First-principles data

crystal	case	theory	remark	core-level Si 2p3/2 binding energy (from the vacuum level of the adsorbate-free surface, calibrated to one measured line) [eV]	core-level Si 2p3/2 binding-energy shift (relative to the substrate's own line) [eV]
Si(100)-(2×1), with one F on each dimer atom	surface Si atom (bonded to F and 2 Si, and to C of the adsorbate; 1.4 Å below the adsorbate-free surface's top heavy atom) beside reacted CO2 (inserted into a surface Si-Si bond), coverage 0.85 per nm²	PBEsol ΔSCF on r2SCAN+rVV10 geometries	other products may be lower	106.91	1.27